Calculated properties

Mo(C₆H₆)(CO)₃* on H-precovered Mo(110), 11.4 H nm⁻², cell cross-section 1.75 nm^2; rev-vdW-DF2; adsorbate net charge from Bader charge analysis -2.55 e; adsorption-induced work function change -0.93 eV; highest-frequency harmonic mode of the adsorbate 3118 cm⁻¹
amorphous In-Ga-Zn-O (In:Ga:Zn = 1:1:4), O atom (bonded to 1 Ga and 2 Zn at 1.82 to 1.98 Å), pristine structure from quench run 6; DFT (r2SCAN) (remark: such values missed their lab check; a learned potential made the glass); C_Q(¹⁷O) 4.74 MHz; electric-field-gradient (EFG) asymmetry η 0.12
amorphous Ga-Zn oxide (Ga:Zn = 2:1), O atom (bonded to 2 Ga and 1 Zn; 3.02 Å from the defect) at an O vacancy with one H 3.4 Å away (charge +1; as H on metal; the missing O was bonded to 2 Ga and 1 Zn; the metals nearest to the vacant site are Ga at 1.7 Å, Ga at 2.0 Å, Zn at 2.1 Å, Ga at 3.3 Å and Zn at 3.4 Å); DFT (r2SCAN) (remark: such values missed their lab check; a learned potential made the glass); C_Q(¹⁷O) 4.62 MHz; electric-field-gradient (EFG) asymmetry η 0.79
amorphous In-Ga-Zn-O (In:Ga:Zn = 1:4:1), O atom (of a hydroxyl; neighbours Ga at 1.97 Å (which has 5 O), Ga at 2.03 Å (5 O); H at 0.976 Å; 0.98 Å from the defect) at interstitial H (charge +1; as a hydroxyl; nearest metals Ga at 2.5 Å, Ga at 2.5 Å, Ga at 2.7 Å, Ga at 2.7 Å and Ga at 2.8 Å), 1 eV broadening, energies calibrated against the measured ZnO peak; r2SCAN with a full core hole (remark: such values missed their lab check; a learned potential made the glass); O K-edge absorption onset at a cross section of 0.25 Mb 534.01 eV; E_centroid (O K-edge XAS, 528–548 eV) 539.75 eV; 1st peak energy in O K-XANES (of 2 peaks) 536.1 eV; O K-edge absorption peak energy (2nd of 2 peaks) 543.5 eV